Crystal, Method, Remark, Em of the substitutional Ti–W vacancy pair along [001] [eV], Em of the substitutional Ti–W vacancy pair along [1-30] [eV], Energy barrier for Ti interstitial or interstitialcy migration along [001] [eV], Energy barrier for Ti interstitial or interstitialcy migration along [1-30] [eV]
Ti diffusion along the bcc W Σ5[001](310) STGB, DFT-PBEsol, the same calculation in r2SCAN missed its lab check, 2.23, 2.27, 0.83, 0.83